First-principles data

[r2SCAN] Bi2SnInAu4 (Imma, #74): Au 5d orbital occupancy per atom = 9.6, centre of gravity of the occupied Au 5d states with respect to the Fermi energy = -4.71 eV, In 5s orbital occupancy per atom = 1.5, centre of gravity of the occupied In 5s states with respect to the Fermi energy = -5.23 eV, In 5p orbital occupancy per atom = 2.0, centre of gravity of the occupied In 5p states with respect to the Fermi energy = -3.51 eV
[r2SCAN] V3Nb3B4 (Amm2, #38): Nb 4d orbital occupancy per atom = 4.2, centre of gravity of the occupied Nb 4d states with respect to the Fermi energy = -2.71 eV, V 3d orbital occupancy per atom = 3.8, centre of gravity of the occupied V 3d states with respect to the Fermi energy = -1.70 eV, B 2p orbital occupancy per atom = 2.6, centre of gravity of the occupied B 2p states with respect to the Fermi energy = -3.38 eV
[r2SCAN] SnPt6Rh (P4/mmm, #123): Rh 4d orbital occupancy per atom = 8.1, centre of gravity of the occupied Rh 4d states with respect to the Fermi energy = -2.73 eV, Pt 5d orbital occupancy per atom = 9.0, centre of gravity of the occupied Pt 5d states with respect to the Fermi energy = -3.47 eV, Sn 5s orbital occupancy per atom = 1.4, centre of gravity of the occupied Sn 5s states with respect to the Fermi energy = -8.77 eV
[r2SCAN] In2Pd9Nb (P4/mmm, #123): In 5p orbital occupancy per atom = 1.9, centre of gravity of the occupied In 5p states with respect to the Fermi energy = -3.66 eV
[r2SCAN+rVV10] ScMnCsSe3 (Cmcm, #63): Cs 5p orbital occupancy per atom = 6.0, mean energy of the filled cesium 5p states measured from the valence band edge = -8.16 eV, Mn 3d orbital occupancy per atom = 5.4, mean energy of the filled manganese 3d states measured from the valence band edge = -2.41 eV, Sc 3d orbital occupancy per atom = 1.6, Se 4p orbital occupancy per atom = 4.9
[r2SCAN] NbCa3As3O (Pnma, #62): Nb 4d orbital occupancy per atom = 3.8, mean energy of the filled niobium 4d states measured from the valence band edge = -2.69 eV, As 4s orbital occupancy per atom = 1.7, mean energy of the filled arsenic 4s states measured from the valence band edge = -9.60 eV, As 4p orbital occupancy per atom = 4.4, mean energy of the filled arsenic 4p states measured from the valence band edge = -1.44 eV
[r2SCAN+U+rVV10] CuN4H12I4 (C2/m, #12): I 5p orbital occupancy per atom = 5.3, mean energy of the filled iodine 5p states measured from the valence band edge = -1.36 eV
[r2SCAN] 1H-AlCaSi (P-6m2, #187): Al 3p orbital occupancy per atom = 2.6, centre of gravity of the occupied Al 3p states with respect to the Fermi energy = -3.49 eV, Si 3p orbital occupancy per atom = 3.5, centre of gravity of the occupied Si 3p states with respect to the Fermi energy = -3.16 eV